We ran r2SCAN+rVV10 on a surface In atom (bonded to 3 As, and to C of the adsorbate; 0.1 Å below the adsorbate-free surface's top heavy atom) beside the adsorbed product of the step AlMe3 → AlMe2* + Me* on clean InAs(110) surface (surface concentration Γ = 0.64 nm⁻²) (remark: the product may have lower forms) and found that its length of the shortest indium–arsenic bond is 2.68 Å, its longest In-As bond distance is 2.81 Å and its r(In_surf–C_ads) is 2.17 Å.